First-principles data

Within r²SCAN, oldhamite (CaS) is found to have a ρ of 2.59 g/cm³, a ΔE vs. competing phases of -399 meV/atom and a cohesive energy of 4.98 eV atom⁻¹. In experiments on CaS (Fm-3m), the density is 2.58 g/cm³ (oldhamite, specific gravity) and the cohesive energy is 222 kcal/mol, or 4.81 eV per atom (six-coordinate structure).

Within r²SCAN, a (10$\bar{1}$2) slab of hP12-WB$_{2}$ is found to have a work function of 4.7 eV.

SnSi7 (space group P-43m) was studied in r²SCAN, where its volume per atom equals 22 Å3/atom.

Within r²SCAN, La$_{2}$SnF$_{8}$ (space group R$\bar{3}$m, No. 166) is found to have a total magnetic moment per atom of 0.0 μB/atom.

Within RPBE, a (100) slab of CrTaO$_{4}$ (space group I4$_{1}$md, No. 109) is found to have a C adsorption energy (RPBE) of 5.75 eV.

NiV$_{11}$O$_{18}$ (space group P1, No. 1) was studied in r²SCAN, where its volume per atom equals 10 Å3/atom.

Within r²SCAN, Zr$_{3}$TiWMnGe$_{3}$ (space group Immm, No. 71) is found to have a largest atom-resolved magnetic moment of 3.54 Bohr magnetons, a μ_0M_s of 0.01 T, a modulus of the electron spin polarization P(E$_{F}$) of 2 % and an energetic preference for ferromagnetism over the lowest-lying alternative ordering of -92 meV per magnetic atom.

Within HSE06, LiOH·H$_{2}$O (space group C222$_{1}$, No. 20) is found to have a theoretical E$_{gap}$ of 6.7 eV.

A (112) slab of Au$_{5}$Bi$_{2}$Sb$_{4}$ (space group C2/c, No. 15) was studied in r2SCAN+D4, where its work function equals 4.6 eV.

A (100) slab of Na$_{5}$Mg$_{10}$In$_{4}$GaTe$_{20}$ (space group Pmn2$_{1}$, No. 31) was studied in r2SCAN+rVV10, where its surface formation energy equals 0.4 J/m².

Within r2SCAN+rVV10, NbO(AsO$_{4}$) (space group P4/n, No. 85) is found to have a shear modulus μ of 58 GPa and an elastic modulus of 135 GPa.

Within r²SCAN, Pt$_{2}$Nb$_{7}$N$_{6}$ (space group R3m, No. 160) is found to have a ρ of 10.40 g/cm³, a ΔE vs. competing phases of 125 meV/atom, a cohesive energy of 6.76 eV atom⁻¹ and a DOS at E$_{F}$ of 0.33 per eV per atom.